First-principles data

Compound & Symmetry & Case & Theory & Remark & Result \\
\hline
amorphous Ga-Zn oxide (Ga:Zn = 1:5) & - & Ga atom (with a share of the trapped electrons; neighbours O at 1.88, 1.90 and 1.91 Å; nearest metal Ga at 2.55 Å; 1.47 Å from the defect) at an O vacancy (charge 0; the missing O was bonded to 2 Ga and 1 Zn; nearest metals Ga at 1.5 Å, Ga at 1.5 Å, Zn at 2.1 Å, Zn at 3.0 Å and Zn at 3.4 Å) & r2SCAN & not checked against measurements; a learned potential made the glass; with the core hole its sign may differ & initial-state Ga 1s binding-energy shift (relative to its element's mean in the defect-free film) 0.45 eV; initial-state Ga 1s binding-energy shift (relative to the same atom without the defect) 0.28 eV \\
a single Cr adatom on Ta(100) & - & - & transition-state theory on RPBE with r²SCAN+rVV10's prefactor & the same calculation in r2SCAN+rVV10 missed its lab check on barriers; functionals disagree on its spin & rate per path of hopping in the easiest direction (25 °C) 0.00013 s⁻¹; rate per path of hopping in the easiest direction (100 °C) 0.26 s⁻¹; rate per path of hopping in the easiest direction (250 °C) 1500 s⁻¹; rate per path of hopping in the easiest direction (400 °C) 180000 s⁻¹ \\
amorphous InGaZnO_x (In/Ga/Zn molar ratio 1/2/1) & - & O atom (bonded to 2 Ga and 2 Zn; 2.89 Å from the defect) at interstitial H (charge +1; as a hydroxyl; nearest metals Zn at 2.4 Å, Ga at 2.5 Å, In at 2.7 Å, Zn at 2.8 Å and Zn at 2.9 Å) & HSE06 on r²SCAN geometries & such values missed their lab check; a learned potential made the glass & quadrupole coupling C_Q of ¹⁷O 3.19 MHz \\
α-cristobalite SiO$_{2}$(101) surface with 4.9 single silanol groups per nm² & - & band of the Si-O stretch of OH bonded to Si (the higher in wavenumber of 2 such; one mode per cell) at the reacting site after the step O-SiMe3* + SiH2(NEt2)2 → O-SiH2(NEt2)* + SiMe3(NEt2) (earlier: SiMe3(NMe2) binds at O-H and loses NMe2 as HNMe2), 1.6 nm² per periodic cell & r²SCAN+rVV10 & not checked against measurements; the product may have lower forms & infrared intensity (per cell, field normal to the surface) 150 km/mol \\
baddeleyite-type HfO$_{2}$ & - & Pd-for-Hf substitution, charge +1, spin 1/2, about C1 symmetry, nucleus: Hf with 7 O at 2.03 to 2.33 Å, 2.33 Å from the atom with the most spin & PBEsol on HSE06 geometries & - & net spin on the atom (in its Voronoi cell) -0.008 electrons \\
zircon-type HfSiO$_{4}$ & - & Zn diffusing interstitially, path: the lowest for long-range travel along one line, charge 0 & r2SCAN & a rival form or path lies close; not checked against measurements & migration barrier at a hydrostatic volume change of -1.5% 0.453 eV; migration barrier at a hydrostatic volume change of +1.5% 0.518 eV; migration barrier at -2% biaxial strain in the (001) plane 0.686 eV; migration barrier at +2% biaxial strain in the (001) plane 0.219 eV; migration barrier at -1% strain under uniaxial stress along [100] in the most favourable orientation 0.556 eV; migration barrier at +1% strain under uniaxial stress along [100] in the most favourable orientation 0.449 eV \\
monoclinic Ga$_{2}$O$_{3}$ & - & S–Li defect pair (S$_{O}$–Li$_{Ga}$), charge +1, spin 1/2, on the Ga site with 4 O at a mean 1.84 Å and the O site with 3 Ga at a mean 1.91 Å, about C1 symmetry, nucleus: S with 1 O at 1.59 Å, 1 Ga at 2.38 Å and 1 Li at 2.47 Å, part of the defect and with the most spin & r²SCAN on HSE06 geometries & this charge is never the stable one; the isotropic part lacks core polarization & isotropic ³³S hyperfine coupling a 67.8 MHz; axial ³³S hyperfine coupling b (A∥ = a + 2b) 69.5 MHz \\
gas-phase ligand exchange Ru(MeCp)2 + AlCl3 → Ru(MeCp)Cl + Al(MeCp)Cl2 & - & - & ωB97M-V//ωB97X-D3(BJ) & not checked against measurements & reaction enthalpy at 298 K 241.1 kJ/mol; Gibbs energy of reaction at 100 °C and 1 bar 224.1 kJ/mol; Gibbs energy of reaction at 200 °C and 1 bar 220.3 kJ/mol; Gibbs energy of reaction at 300 °C and 1 bar 216.5 kJ/mol; Gibbs energy of reaction at 400 °C and 1 bar 212.9 kJ/mol \\
polar orthorhombic (Pca21) HfO2 with La on 6.25% of the cation sites and compensating vacancies on 1.56% of the O sites & - & (111) film at +3% biaxial strain, one quasi-random Hf30La2O63 cell, uniform polarization reversal with oxygen crossing the cation planes, through Pbcm & LDA & the same calculation in r2SCAN+rVV10 missed its lab check; real films switch at far lower fields & intrinsic coercive field from the path's steepest slope (forward) 21.4 MV/cm; intrinsic coercive field from the path's steepest slope (backward) 20.0 MV/cm \\
sinoite (Si$_{2}$N$_{2}$O) & - & Sb diffusing interstitially, path: the lowest for long-range travel along one line, charge -1 & r2SCAN & a rival form or path lies close; it may have changed its form; not checked against measurements & migration barrier at -2% biaxial strain in the (001) plane 0.969 eV \\
wet-etch step in which aqueous H$_{2}$O$_{2}$ breaks the Sn-O bond of the SnO$_{2}$ cluster model SnF$_{3}$-OSn(OH)$_{3}$ while keeping its own O-O bond & - & 3 added explicit waters, c(etchant) = 1 mol/L, via initial addition of the new group to the metal & PBE0-D3(BJ)/SMD//B3LYP-D4 & this method missed its lab check; includes the metal's uptake of water; the metal may hold too few waters; forms with a further bridge, which can be much lower, were left out & Gibbs energy of the reactant complex relative to the separated reactants (25 °C) -126.6 kJ/mol; Gibbs energy of the first transition state relative to the separated reactants (Sn-O forms, 25 °C) -81.6 kJ/mol; Gibbs energy of the first intermediate relative to the separated reactants (with the bond whole and a new group other than water on the metal, 25 °C) -104.8 kJ/mol; Gibbs energy of the second transition state relative to the separated reactants (2 H transfers, 25 °C) -84.4 kJ/mol; Gibbs energy of the second intermediate relative to the separated reactants (with the bond whole and a new group other than water on the metal, 25 °C) -128.7 kJ/mol; Gibbs energy of the third transition state relative to the separated reactants (Sn-O breaks, 25 °C) -80.0 kJ/mol \\
amorphous SiO2 with one OH group to six Si (modelled as Si36O75H6) & - & reaction Si-O + CH3OH → Si-OCH3 + H-O of one molecule with one Si-O bond, at one 1.64 Å bond picked as typical, with the attacked Si bonded to 4 O, and the leaving O to 2 Si at an angle of 132° to the bond, at the transition state & r²SCAN+rVV10 & the glass is a bond-switching model; leaves out any barrier to the bond's final parting & Bader charge of the attacked Si 3.27 e; Bader charge of the leaving O -1.57 e; Bader charge of the molecule's O -1.34 e; Bader charge of the transferred H 0.67 e \\
CH$_{3}$NC(CH$_{2}$)NCH$_{3}$ on Al/Cu-terminated θ-CuAl$_{2}$(101) & - & - & rev-vdW-DF2 & - & net Bader charge on the adsorbate -1.58 e; work function change on adsorption (one adsorbate per 1.41 nm²) -0.33 eV; highest harmonic wavenumber of the adsorbate 3180 cm-1 \\
IrO2 & P42/mnm & dissolved Ga, rich limits set by the pure elements or spontaneous vacancies, ignoring other compounds & RPBE on r²SCAN geometries & the same calculation in r2SCAN missed its lab check & equilibrium activation energy of diffusion by Ir vacancies, from its most stable site (Ir-rich) 6.35 eV; equilibrium activation energy of diffusion by Ir vacancies, from its most stable site (O-rich) 4.53 eV \\
gaseous BiF4 & - & name: bismuth tetrafluoride & binary-encounter-Bethe (BEB) theory on G0W0 levels//ωB97X-D3(BJ) & not checked against measurements & electron-impact ionization rate coefficient (Maxwellian electrons, kT = 2 eV) 3.3e-17 m³/s; electron-impact ionization rate coefficient (Maxwellian electrons, kT = 3 eV) 4.9e-16 m³/s; electron-impact ionization rate coefficient (Maxwellian electrons, kT = 5 eV) 5.2e-15 m³/s; electron-impact ionization rate coefficient (Maxwellian electrons, kT = 10 eV) 3.8e-14 m³/s \\
As dangling bond (back-bonded to two Ga and one Al) near the Al$_{2}$O$_{3}$/As-terminated GaAs(001) interface & - & 1.0 Å into the GaAs from interface 2, the lower As-terminated (001) face of GaAs against Al2O3, total charge +1, reaction: among the atoms of As-H, a step that breaks As-H and forms As-H and As-As & HISS & one path at one site in one model; the atom ends bonded to another, not bare; not checked against measurements & reaction energy (final less initial state) -0.42 eV \\